AlGe$_{13}$C$_2$ (Cm), short dopant–dopant distance / PBEsol / density of states within about 0.4 eV of the Fermi energy 0.156 states/eV per atom / pairwise interaction energy ΔE$_{int}$ (positive = repulsive) 0.624 eV
β-Mn-type Mo$_3$Al$_2$C, Mo-site vanadium, 1/12 substitution / PBEsol / density of states within about 0.4 eV of the Fermi energy 0.647 states/eV per atom
PdBiAs (P2$_1$3) / PBEsol / density of states within about 0.4 eV of the Fermi energy 0.416 states/eV per atom
fcc palladium / PBEsol+SOC / density of states within about 0.4 eV of the Fermi energy 1.797 states/eV per atom
Zr$_2$Ni$_2$P$_3$ (P$\bar{1}$), Pd$_{\mathrm{Ni}}$ center (site 1 of 2), 1/8 substitution / r2SCAN / density of states within about 0.4 eV of the Fermi energy 0.420 states/eV per atom
Ti$_6$CN (P$\bar{3}$1c), neutral V$_{\mathrm{N}}$ center, 48-atom simulation cell / PBEsol / density of states within about 0.4 eV of the Fermi energy 0.979 states/eV per atom
Hf2GeSb (P63/mmc), neutral Ge vacancy, 32-atom cell / r2SCAN / density of states within about 0.4 eV of the Fermi energy 0.477 states/eV per atom
LaYAgZn (F$\bar{4}$3m), Ni$_{\mathrm{Ag}}$ center, 1/8 substitution / HSE06 / density of states within about 0.4 eV of the Fermi energy 0.707 states/eV per atom
Mg14MnY (P-6m2, hexagonal) / HSE03 / density of states within about 0.4 eV of the Fermi energy 0.437 states/eV per atom / spin polarization near E$_F$ -4.46 % / highest spin moment of any atom 4.634 μB
AuCu$_2$Ag$_4$In$_2$ (Cm) / r2SCAN / density of states within about 0.4 eV of the Fermi energy 0.276 states/eV per atom / G$_H$ 18.86 GPa / VRH Young's modulus 53.41 GPa / ΔH$_{mix}$ relative to AuAg$_6$In$_2$ (C2/m) and AuCu$_6$In$_2$ (C2/m) 43.03 meV/atom / Hill-averaged Poisson ratio 0.416 / longitudinal wave speed c$_L$ in a polycrystal 3.501 km s⁻¹
CoPd$_6$Zn (P4/mmm), neutral H$_{\mathrm{i}}$ center, 32-atom simulation cell / PBEsol / density of states within about 0.4 eV of the Fermi energy 1.064 states/eV per atom / spin polarization near E$_F$ -32.54 % / net spin magnetic moment per cell 12.24 μB / highest spin moment of any atom 2.066 μB
La$_3$Zn$_2$Ga (Cmmm), neutral La$_{\mathrm{Zn}}$ center, 24-atom simulation cell / r2SCAN / density of states within about 0.4 eV of the Fermi energy 0.877 states/eV per atom